At the r²SCAN level, Al₃Ti (I4/mmm, No. 139) (Al3Ti-type structure) (remark: not checked against measurements) shows a bulk Sharvin conductance per unit area in the [11̄1̄] direction at 300 K of 0.516 ×10¹⁵ S/m².
At the PBEsol + non-self-consistent spin-orbit coupling on rescaled r2SCAN geometries level, PtAl (P2₁3, No. 198) (remark: not checked against measurements) shows a bulk Sharvin conductance per unit area in the [100] direction at 300 K of 0.198 ×10¹⁵ S/m².
According to RPBE on rescaled r2SCAN geometries, TaAs (I4₁md, No. 109) (remark: not checked against measurements) has a bulk Sharvin conductance per unit area in the [001] direction at 300 K of 0.0191 ×10¹⁵ S/m².
At the PBEsol + non-self-consistent spin-orbit coupling on rescaled r2SCAN geometries level, Ir (Fm3̄m, No. 225) (remark: not checked against measurements) shows a bulk Sharvin conductance per unit area in the [111] direction at 300 K of 1.83 ×10¹⁵ S/m².
At the r²SCAN level, CuAl2 (I4/mcm) (remark: not checked against measurements) shows a bulk Sharvin conductance per unit area in the [100] direction at 300 K of 0.928 ×10¹⁵ S/m².
At the RPBE on rescaled r2SCAN geometries level, TiSi₂ (Cmcm, No. 63) (remark: not checked against measurements) shows a bulk Sharvin conductance per unit area in the [100] direction at 300 K of 0.357 ×10¹⁵ S/m².
At the PBEsol + non-self-consistent spin-orbit coupling on rescaled r2SCAN geometries level, RhSi (P2₁3, No. 198) (remark: not checked against measurements) shows a bulk Sharvin conductance per unit area in the [12̄1] direction at 300 K of 0.0995 ×10¹⁵ S/m².
According to PBEsol + non-self-consistent spin-orbit coupling on rescaled r2SCAN geometries, IrSi (Pnma, No. 62) (remark: not checked against measurements) has a bulk Sharvin conductance per unit area in the [100] direction at 300 K of 0.193 ×10¹⁵ S/m².